DFT results

adsorbed HCOOH → adsorbed COOH + adsorbed H on Ru(0001) bearing 1.3 adsorbed chd per nm², 1.59 nm² cell, chd: 1,3-cyclohexadiene / r2SCAN+rVV10//rev-vdW-DF2 (remark: the same calculation in rev-vdW-DF2 missed its lab check on clean surfaces' barriers; the search may have missed a lower arrangement of the layer) / forward activation barrier from the adsorbed reactant: 0.02 eV / activation energy of the reverse reaction from the separately adsorbed products: 0.93 eV
decomposition of surface-bound MoCl4 to surface-bound MoCl3 and Cl on Mo(321) with 10.8 coadsorbed O atoms per nm², 1.11 nm² cell / r2SCAN+rVV10//rev-vdW-DF2 (remark: the same calculation in rev-vdW-DF2 missed its lab check on clean surfaces' barriers; the layer rearranges into a higher form than its reference, and a lower one may exist; it may split as it lands) / forward activation barrier from the adsorbed reactant: 0.42 eV
decomposition of surface-bound RhH(CO)4 to surface-bound Rh(CO)4 and H on Rh(111) with 7.9 coadsorbed O atoms per nm², 1.01 nm² cell / RPBE//rev-vdW-DF2 (remark: a ligand is bound by another atom than usual; the layer rearranges into a higher form than its reference, and a lower one may exist; an adsorbed state may be short-lived; it may split as it lands; the search may have missed a lower arrangement of the layer; the saddle is mainly another motion than the bond's breaking; the reactant is unbound in this method, so this means little) / forward activation barrier from the adsorbed reactant: 0.17 eV
elementary step Ir(acac)(CO)2* → Ir(acac)(CO)* + CO* on the iridium (211) surface predosed with 2.2 B per nm², 1.82 nm² cell, acac: acetylacetonate / optB88-vdW//rev-vdW-DF2 (remark: the same calculation in rev-vdW-DF2 missed its lab check on clean surfaces' barriers) / forward activation barrier from the adsorbed reactant: 0.21 eV / transition-state level on the energy profile, with the gas-phase reactant as zero: -3.33 eV
reaction Ni(EtCp)2* → Ni(cyclo[C(CHCH3)CHCHCHCH])(EtCp)* + H* on Ni/Si-terminated NiSi(111) precovered with 3.9 I per nm², 1.54 nm² cell / RPBE//rev-vdW-DF2 (remark: the layer rearranges into a higher form than its reference, and a lower one may exist; the reactant is unbound in this method, so this means little) / forward activation barrier from the adsorbed reactant: 0.88 eV